Simulation summary

We ran transition-state theory on optB88-vdW//r2SCAN+rVV10 on the reaction [C4H7O]* + HfCl4 → Cl* + [C4H7O]HfCl3* at a full inhibitor layer of butanoic acid (bound by nPrCOOH → C4H7O* + O* + ½ H2; 4.0 per nm²) on clean W(110) (1.48 nm² cell, gas at 10 Pa) (remark: not checked against measurements; with estimated vibrations) and found that its log10 of the rate constant of the reaction from the adsorbed state in s⁻¹ (250 °C) is 7.0.
When the reaction Mo(MeCp)(CO)2(NO) → Mo(MeCp)(CO)(NO)* + CO (Mo(MeCp)(CO)2(NO) = dicarbonyl(methylcyclopentadienyl)(nitrosyl)molybdenum) on amorphous TiO₂ with 4.1 OH/nm² (1.46 nm² cell, gas at 10 Pa) is calculated with transition-state theory on optB88-vdW//r2SCAN+rVV10 (remark: r2SCAN+rVV10 missed its lab check on sticking probabilities; one patch of a glass that a learned potential made; with estimated vibrations), the log10 of the rate constant of the reaction from the adsorbed state in s⁻¹ (250 °C) is -1.6.
When the reaction Mo(MeCp)(CO)2(NO) → Mo(MeCp)(CO)(NO)* + CO (Mo(MeCp)(CO)2(NO) = dicarbonyl(methylcyclopentadienyl)(nitrosyl)molybdenum) at a full inhibitor layer of acetylacetone (enol) (bound by Hacac + NH2* → C5H7O2* + NH3; 3.4 per nm²), less one molecule per cell, on amorphous Si3N4 with 4.3 NH2 and 4.3 NH per nm² (1.16 nm² cell, gas at 10 Pa) is calculated with transition-state theory on rev-vdW-DF2//r2SCAN+rVV10 (remark: not checked against measurements; an unconfirmed saddle; its edge-sharing tetrahedra may be unusually reactive; one patch of a glass that a learned potential made; the slab has a lower form; with estimated vibrations), the log10 of the rate constant of the reaction from the adsorbed state in s⁻¹ (250 °C) is -11.9.
When the reaction O-H* + HfCp(NMe2)3 → O-Hf(C5H5)(NMe2)2* + HNMe2 (HfCp(NMe2)3 = (cyclopentadienyl)tris(dimethylamido)hafnium) at a full inhibitor layer of hexafluoroacetylacetone (enol) (bound by Hhfac + OH* → C5HO2F6* + H2O; 2.5 per nm²) on amorphous HfO₂ with 6.7 OH/nm² (1.19 nm² cell, gas at 10 Pa) is calculated with transition-state theory on rev-vdW-DF2//r2SCAN+rVV10 (remark: not checked against measurements; from a constrained structure, not a true saddle; one patch of a glass that a learned potential made; with estimated vibrations), the log10 of the rate constant of the reaction from the adsorbed state in s⁻¹ (250 °C) is -39.0.
We ran transition-state theory on ωB97M-V//r2SCAN+rVV10 on the reaction Si-H* + HfCl4 → Si-HfCl3* + HCl on 4H-SiC(0001), with one H on each top Si atom (0.98 nm² cell, gas at 10 Pa) (remark: r2SCAN+rVV10 missed its lab check on sticking probabilities; on the hexagonally stacked one of this polytype's two terraces; with estimated vibrations) and found that its log10 of the rate constant of the reaction from the adsorbed state in s⁻¹ (250 °C) is -15.9.
When the reaction [C4H7O2]* + HfCl4 → Cl* + [C4H7O2]HfCl3* at a full inhibitor layer of butanoic acid (bound by nPrCOOH → C4H7O2* + ½ H2; 6.3 per nm²) on clean Ru(0001) (1.57 nm² cell, gas at 10 Pa) is calculated with transition-state theory on optB88-vdW//r2SCAN+rVV10 (remark: not checked against measurements; from a constrained structure, not a true saddle; with estimated vibrations), the log10 of the rate constant of the reaction from the adsorbed state in s⁻¹ (250 °C) is -28.3.
We ran transition-state theory on optB88-vdW//r2SCAN+rVV10 on the reaction HfCp2Cl2 → Hf(C5H5)2Cl* + Cl* (HfCp2Cl2 = dichlorobis(cyclopentadienyl)hafnium) on clean (100) surface of TiN (1.16 nm² cell, gas at 10 Pa) (remark: r2SCAN+rVV10 missed its lab check on sticking probabilities) and found that its log10 of the rate constant of the reaction from the adsorbed state in s⁻¹ (250 °C) is 7.4.
We ran transition-state theory on optB88-vdW//r2SCAN+rVV10 on the reaction MoCl5 → MoCl4* + Cl* at a full inhibitor layer of methanesulfonic acid (bound by MeSO3H + OH* → CH3SO3* + H2O; 3.6 per nm²), less one molecule per cell, on amorphous Al₂O₃ with 7.2 OH/nm² (1.11 nm² cell, gas at 10 Pa) (remark: not checked against measurements; an unconfirmed saddle; one patch of a glass that a learned potential made; the slab has a lower form; with estimated vibrations) and found that its log10 of the rate constant of the reaction from the adsorbed state in s⁻¹ (400 °C) is 6.3.
When the reaction SiMe3Cl → C3H8ClSi* + H* (by C-H scission; SiMe3Cl = chlorotrimethylsilane) on clean Mo(110) (1.12 nm² cell, gas at 10 Pa) is calculated with transition-state theory on optB88-vdW//r2SCAN+rVV10 (remark: r2SCAN+rVV10 missed its lab check on sticking probabilities; with estimated vibrations), the log10 of the rate constant of the reaction from the adsorbed state in s⁻¹ (250 °C) is 7.0.
We ran transition-state theory on rev-vdW-DF2//r2SCAN+rVV10 on the reaction O-[C5H13O2Si]* + Mo(NtBu)2(NMe2)2 → O-Mo(NtBu)2(NMe2)* + [C5H13O2Si]NMe2 (Mo(NtBu)2(NMe2)2 = bis(tert-butylimido)bis(dimethylamido)molybdenum) at a full inhibitor layer of trimethoxy(propyl)silane (bound by Si(nPr)(OMe)3 + H* → SiC5H13O2* + CH4O; 2.8 per nm²), less one molecule per cell, on amorphous SiO₂ with 4.1 OH/nm² (1.45 nm² cell, gas at 10 Pa) (remark: not checked against measurements; an unconfirmed saddle; one patch of a glass that a learned potential made; the slab has a lower form; with estimated vibrations) and found that its log10 of the rate constant of the reaction from the adsorbed state in s⁻¹ (250 °C) is -14.4.
We ran transition-state theory on rev-vdW-DF2//r2SCAN+rVV10 on the reaction MoCl5 → MoCl5* (between the inhibitors) at a full inhibitor layer of butylphosphonic acid (bound by BuPO3H2 → PC4H10O3* + H*; 3.8 per nm²) on bare (001) face of TiSi₂ in the C54 structure (Strukturbericht notation) (1.57 nm² cell, gas at 10 Pa) (remark: not checked against measurements; each molecule is taken to wait as the bound ion; from a constrained structure, not a true saddle; the adsorbed precursor is ionized, so this holds only at about one per cell; the slab has a lower form; the top may be a constrained point on the way into the layer; with estimated vibrations) and found that its log10 of the rate constant of the reaction from the adsorbed state in s⁻¹ (400 °C) is 9.4.
When the reaction [C4H4N]* + Hf(NMe2)4 → NMe2* + [C4H4N]Hf(NMe2)3* (Hf(NMe2)4 = tetrakis(dimethylamido)hafnium) at a full inhibitor layer of pyrrole (bound by pyrrole → C4H4N* + ½ H2; 4.0 per nm²), less one molecule per cell, on clean Cu(111) (1.48 nm² cell, gas at 10 Pa) is calculated with transition-state theory on rev-vdW-DF2//r2SCAN+rVV10 (remark: not checked against measurements; with estimated vibrations), the log10 of the rate constant of the reaction from the adsorbed state in s⁻¹ (250 °C) is 9.3.
We ran transition-state theory on optB88-vdW//r2SCAN+rVV10 on the reaction O-H* + MoCl5 → O-MoCl4* + HCl at a full inhibitor layer of trimethoxy(propyl)silane (bound by Si(nPr)(OMe)3 + H* → SiC5H13O2* + CH4O; 2.3 per nm²) on hydroxylated m-ZrO₂(1̄11) surface (4.5 bridging OH/nm²) (1.33 nm² cell, gas at 10 Pa) (remark: not checked against measurements; a higher saddle may lie on the way; from a constrained structure, not a true saddle; with estimated vibrations) and found that its log10 of the rate constant of the reaction from the adsorbed state in s⁻¹ (400 °C) is -9.0.
We ran transition-state theory on optB88-vdW//r2SCAN+rVV10 on the reaction [C5H7O2]* + MoCl5 → Cl* + [C5H7O2]MoCl4* at a full inhibitor layer of acetylacetone (enol) (bound by Hacac + OH* → C5H7O2* + H2O; 2.8 per nm²) on model of the native oxide film on cobalt, wurtzite CoO(0001) with bridging OH at a surface density of 5.7 nm⁻² (1.40 nm² cell, gas at 10 Pa) (remark: not checked against measurements; from a constrained structure, not a true saddle; its electronic state is in doubt; this method nearly closes the oxide's gap; with estimated vibrations) and found that its log10 of the rate constant of the reaction from the adsorbed state in s⁻¹ (400 °C) is -6.4.
We ran transition-state theory on optB88-vdW//r2SCAN+rVV10 on the reaction O-H* + HfCp2Cl2 → O-Hf(C5H5)Cl2* + CpH (HfCp2Cl2 = dichlorobis(cyclopentadienyl)hafnium) on Cu₂O(100) surface bearing 5.6 bridging OH groups per nm², representing the native oxide of copper (1.43 nm² cell, gas at 10 Pa) (remark: r2SCAN+rVV10 missed its lab check on sticking probabilities; with estimated vibrations) and found that its log10 of the rate constant of the reaction from the adsorbed state in s⁻¹ (250 °C) is 1.3.
We ran transition-state theory on ωB97M-V//r2SCAN+rVV10 on the reaction O-H* + Ru(tmm)(CO)3 → O-Ru(CO)3(tmm·H)* (Ru(tmm)(CO)3 = tricarbonyl(trimethylenemethane)ruthenium) at a full inhibitor layer of (dimethylamino)trimethylsilane (bound by SiMe3(NMe2) + H* → SiC3H9* + C2H7N; 2.5 per nm²) on amorphous Si₂N₂O (1.7 NH₂/nm², 3.4 OH/nm², 3.4 NH/nm²) (1.18 nm² cell, gas at 10 Pa) (remark: not checked against measurements; from a constrained structure, not a true saddle; its edge-sharing tetrahedra may be unusually reactive; one patch of a glass that a learned potential made; the slab has a lower form; with estimated vibrations) and found that its log10 of the rate constant of the reaction from the adsorbed state in s⁻¹ (250 °C) is -23.5.